Computed values

Formula & Space group & System & Method & Remark & Result \\
\hline
cubic Hf2RuCu & Fm-3m, #225 & - & HSE06 hybrid DFT & - & formation energy from the elements -0.48 eV per atom \\
tetragonal HfTiNbGe & P4mm, #99 & - & r2SCAN meta-GGA & - & volumetric mass density 9.200 g/cc; mean nearest-neighbour distance 2.822 Å; cell length a 3.427 Å; unit-cell edge length c 6.024 Å; Ge-site bond length averaged over the 14 nearest neighbours 3.026 Å \\
V2S3Te & P3m1 & - & DFT-LDA & - & total magnetic moment per atom 0.00 μB per atom \\
orthorhombic RbLiCdSeS & C222_1, #20 & - & r2SCAN meta-GGA & - & mean electronic dielectric constant ε∞ 4.332; static refractive index n(0) averaged over directions 2.081 \\
ScAlWO6 & P-31c & - & GGA-PBEsol & - & hole effective mass (harmonic mean over directions) 2.039 m₀; arithmetic mean of the Voigt and Reuss shear moduli 92.14 GPa; Young's modulus E in the Hill approximation 236.7 GPa; elastic constant C11 354.1 GPa; elastic constant C12 149.5 GPa \\
orthorhombic Ni3RhAl6 & Amm2, #38 & - & TPSS & doubtful: it includes the strain energy of another functional's geometry & formation energy from the elements -0.59 eV per atom \\
rhombohedral ZrOHI & R-3m, #166 & under 2 GPa & r2SCAN+D3(BJ) & - & min. optical phonon freq. at Γ (imag. as negative) 60.13 cm⁻¹ \\
monoclinic MgCdZnSe2S & C2, #5 & - & GGA-PBEsol & - & mean electronic dielectric constant ε∞ 6.126; static refractive index n(0) averaged over directions 2.475 \\